First-principles data

crystal  symmetry  functional  result
tetragonal ordered Hf<sub>0.5</sub>Ti<sub>0.5</sub>In  P4/mmm, No. 123  DFT-r2SCAN  ratio of absorption cross-section to particle volume for a small sphere suspended in water at wavelengths of 400 to 700 nm 14 μm²/μm³; ratio of absorption cross-section to particle volume for a small sphere suspended in water at wavelengths of 700 to 1350 nm 6.1 μm²/μm³
YRu2Zn2C  P4/mmm  DFT-r2SCAN  electric field gradient (EFG) V<sub>zz</sub> at zinc nuclei -4.60 ×10²¹ V/m²; asymmetry parameter of the electric field gradient at Zn 0.00; Zn quadrupolar coupling constant C<sub>Q</sub> (absolute value) 13.6 MHz; Zn NQR frequency ν<sub>NQR</sub> (highest line) 4.08 MHz; electric field gradient (EFG) V<sub>zz</sub> at carbon nuclei 3.40 ×10²¹ V/m²; asymmetry parameter of the electric field gradient at C 0.00